r²SCAN run on sodium segregated at the Mo(001)∥TiN(001) coincidence interface, most stable site, solute coverage 1 atom per 0.79 nm², 8:9 coincidence cell, 45° rotation, TiN strained -0.7% and -0.7% (remark: an idealized interface, with no sites tried inside the TiN) finished: distance between the sodium solute and its closest titanium neighbor = 2.53 angstrom, distance between the sodium solute and its closest molybdenum neighbor = 2.88 angstrom, distance between the sodium solute and its closest nitrogen neighbor = 3.01 angstrom, Bader charge on the Na solute atom = 0.72 e, magnetic moment of the Na solute (Hirshfeld) = 0.00 Bohr magnetons, Voronoi volume of the Na solute = 17.8 Å3
r²SCAN run on ruthenium metal (Ru) in P6_3/mmc, No. 194, ordered alloy formed by replacing 1 out of every 16 Ru atoms with W, P-6m2 Ru15W cell, zero net charge, [0001] tensile loading, transverse and shear stresses relaxed finished: transverse strain along [2-1-10] at 11.9% tensile strain = -2.1 %, transverse strain along [2-1-10] at 12.5% tensile strain = -2.2 %, transverse strain along [2-1-10] at 12.8% tensile strain = -2.3 %, transverse strain along [2-1-10] at 13.1% tensile strain = -2.4 %, transverse strain along [2-1-10] at 13.4% tensile strain = -2.4 %, transverse strain along [2-1-10] at 13.8% tensile strain = -2.5 %
HISS run on Cl on O's site in amorphous In-Ga-Zn oxide (In:Ga:Zn = 4:1:1), at an O site originally bonded to Zn at 2.02 Å, In at 2.16 Å, In at 2.16 Å, In at 2.39 Å (remark: a learned potential made the glass; not checked against measurements; one site in one model) finished: Fermi level, counted upwards from the conduction band minimum, at which the ion takes two electrons and parts into a neutral O vacancy and a distant ion (charge +1) = 0.31 eV
r²SCAN run on non-crystalline In–Ga–Zn oxide with [In]:[Ga]:[Zn] = 2:1:2, O atom (bonded to 2 In and 2 Zn; 3.42 Å from the defect) at an O vacancy holding two H (charge 0; as two H on metals; the missing O was bonded to 3 In and 1 Zn; nearest metals In at 2.0 Å, Zn at 2.1 Å, In at 2.2 Å, In at 2.3 Å and Zn at 3.6 Å) (remark: such values missed their lab check; a learned potential made the glass) finished: nuclear quadrupole coupling constant C_Q of ¹⁷O = 2.29 MHz, η_Q = 0.71